Simulation summary

Ti8N3O (C2/m), C substituting for N (site 1 of 2), 1 in 9 by HSE06 => N(E) within ~0.4 eV of E_F 0.510 states/eV per atom
D022 VPt₃ (I4/mmm, tetragonal), cadmium-on-vanadium substitution, 1 in 8 by r2SCAN (remark: doubtful) => lattice parameter along the a axis 3.877 Å, cell parameter along the c axis 7.926 Å, mean dopant–neighbour distance over the 12 closest atoms 2.826 Å, relative change in volume per atom 1.172 %
Ti4Ta4W3 (C2/m) by PBEsol => lowest Γ-point phonon frequency excluding acoustic modes (imaginary reported as negative) 42.81 cm⁻¹
LiNbO3-type MgTiO₃ (R3c, rhombohedral) by DD-r²SCANH => calculated width of the largest electronic gap close to E_F 5.600 eV, calculated energy gap between occupied and unoccupied states 5.600 eV; vs observed: MgTiO3 (geikielite, R-3): band gap 3.7 eV
Hf2Fe3Sn (P63/mmc), (10-10) surface, 4.4 Å film by HSE06 => net magnetization 0.95 Bohr magnetons per atom
tetragonal Ba1 Ge2 Mg2 (I4/mmm, tetragonal), (100) facet, 4.6 Å film by r²SCAN+SOC => calculated VBM–CBM gap 0.00 eV
Ru (Fm-3m), (110) surface, 16.0 Å film by AM05 (remark: doubtful: it includes the strain energy of another functional's geometry) => E_surf 3.26 J m⁻²
tetragonal Ge5 La8 Pt1 (I4̄, tetragonal), indium-on-germanium substitution (site 2 of 2), 1 in 10 by r2SCAN => substitutional energy 1.36 eV